Simulation summary

Within B2GP-PLYP-D3(BJ)//ωB97X-D3(BJ), the gas-phase dissociative ionization e⁻ + Ta(OH)2 → Ta(OH) + OH⁺ + 2 e⁻ (remark: not checked against measurements; a ground state's spin is unsure; spin-contaminated) is found to have a thermochemical threshold at 0 K of 18.88 eV. electron-impact ion-pair formation from gas-phase ZrH2F giving ZrHF⁺ and H⁻ was studied in B2GP-PLYP-D3(BJ)//ωB97X-D3(BJ) (remark: not checked against measurements), where its thermochemical threshold at 0 K equals 9.63 eV. the gas-phase DEA channel GeF(OH) + e⁻ → GeF⁻ + OH was studied in CCSD(T)//ωB97X-D3(BJ) (remark: not checked against measurements), where its thermochemical threshold at 0 K equals 3.69 eV. Within B2GP-PLYP-D3(BJ)//ωB97X-D3(BJ), the gas-phase dissociative ionization e⁻ + SiMe2(NHMe) → SiMe2 + NHMe⁺ (rearranged) + 2 e⁻ (remark: not checked against measurements) is found to have a thermochemical threshold at 0 K of 9.16 eV. the dissociative (e,2e) reaction of gas-phase SiHFClBr leading to neutral SiHClBr and the F⁺ ion was studied in PBE0-D3(BJ)//ωB97X-D3(BJ) (remark: not checked against measurements), where its thermochemical threshold at 0 K equals 23.73 eV. dissociative electron capture by gaseous WS2 to give WS + S⁻ was studied in ωB97M-V//ωB97X-D3(BJ) (remark: not checked against measurements; a ground state's spin is unsure), where its thermochemical threshold at 0 K equals 2.87 eV. Within ωB97M-V//ωB97X-D3(BJ), the Sc(OH)⁺ + OH⁻ channel in the electron-impact ion-pair dissociation of gas-phase Sc(OH)2 (remark: not checked against measurements; unsure, as CCSD(T) disagrees) is found to have a thermochemical threshold at 0 K of 9.51 eV. Within ωB97M-V//ωB97X-D3(BJ), the gas-phase dissociative ionization e⁻ + Sn(tBu) → Sn + tBu⁺ + 2 e⁻ (remark: not checked against measurements; an atom's spin-orbit lowering may be too small) is found to have a thermochemical threshold at 0 K of 8.37 eV.